Calculated properties

Compound & Case & Method & Remark & Result \\
\hline
clean Si(100) (p(2×2), buckled dimers) & one impact of a neutral 5 eV F atom, normal incidence, aimed 0.1 Å from the topmost Si atom, impact parameters 0.10 Å to top-layer Si and 1.82 Å to Si lying 1.4 Å below the top, slab temperature 0 K, depth measured from the topmost host atom (negative above it) & r2SCAN molecular dynamics & one trajectory, not a mean & distance from the projectile to the nearest atom at 94.4 fs 3.43 Å; distance from the projectile to the nearest atom at 127.4 fs 2.78 Å; distance from the projectile to the nearest atom at 169.5 fs 1.73 Å; distance from the projectile to the nearest atom at 217.5 fs 1.56 Å; distance from the projectile to the nearest atom at 237.3 fs 1.84 Å; distance from the projectile to the nearest atom at 297.3 fs 1.59 Å \\
(0001) face of α-quartz SiO$_2$ bearing 9.7 geminal Si–OH per nm², after 2.8 HF per nm² were added & one impact of a neutral 50 eV Ar atom, incident along the normal, on a line that passes 1.49 Å from H 2.4 Å above the top and 1.65 Å from O 1.6 Å above the top, slab at 0 K, depths below the host's highest atom, negative above it & r2SCAN molecular dynamics & one trajectory, not a mean & distance from the projectile to the nearest atom at 0.8 fs 2.97 Å; distance from the projectile to the nearest atom at 5 fs 2.43 Å; distance from the projectile to the nearest atom at 9.2 fs 1.96 Å; distance from the projectile to the nearest atom at 13.4 fs 1.69 Å; distance from the projectile to the nearest atom at 17.6 fs 1.69 Å; distance from the projectile to the nearest atom at 22 fs 1.64 Å \\
β-phase Si$_3$N$_4$(0001) bearing NH$_2$ and NH at 6.0 and 6.0 per nm², after addition of HCl at 2.7 per nm² & one impact of a neutral 50 eV Ar atom, incident along the normal, on a line that passes 1.67 Å from Cl 1.9 Å above the top and 1.51 Å from H 0.5 Å above the top, slab at 0 K, depths below the host's highest atom, negative above it & r2SCAN molecular dynamics & one trajectory, not a mean & distance from the projectile to the nearest atom at 26.7 fs 2.05 Å; distance from the projectile to the nearest atom at 31.2 fs 1.98 Å; distance from the projectile to the nearest atom at 42.1 fs 1.75 Å; distance from the projectile to the nearest atom at 62.7 fs 1.84 Å; distance from the projectile to the nearest atom at 146.9 fs 2.41 Å; distance from the projectile to the nearest atom at 268.5 fs 2.37 Å \\
bare Mo(110) & one impact of a neutral 25 eV Xe atom, incident along the normal, aimed at a point 0.1 Å from the highest Mo atom, on a line that passes 0.10 Å from Mo at the top and 1.47 Å from Mo 2.1 Å below the top, slab at 0 K, depths below the host's highest atom, negative above it & r2SCAN molecular dynamics & one trajectory, not a mean & distance from the projectile to the nearest atom at 1.3 fs 4.57 Å; distance from the projectile to the nearest atom at 11.6 fs 3.95 Å; distance from the projectile to the nearest atom at 22.3 fs 3.30 Å; distance from the projectile to the nearest atom at 33 fs 2.65 Å; distance from the projectile to the nearest atom at 44.2 fs 2.03 Å; distance from the projectile to the nearest atom at 52.2 fs 1.86 Å \\
fluorinated monoclinic HfO2(-111), with 18.3 F per nm², after adding 6.1 HF per nm² & one impact of a neutral 25 eV Ar atom, normally incident, aimed 1.12 Å from H at depth 2.2 Å and 0.58 Å from O at depth 2.9 Å, substrate temperature 0 K, depths relative to the highest substrate atom, negative above it & r2SCAN molecular dynamics & one trajectory, not a mean & distance from the projectile to the nearest atom at 36.7 fs 2.06 Å; distance from the projectile to the nearest atom at 42.7 fs 1.65 Å; distance from the projectile to the nearest atom at 48.3 fs 1.72 Å; distance from the projectile to the nearest atom at 81.4 fs 2.27 Å; distance from the projectile to the nearest atom at 158.7 fs 2.40 Å; distance from the projectile to the nearest atom at 224.4 fs 2.73 Å \\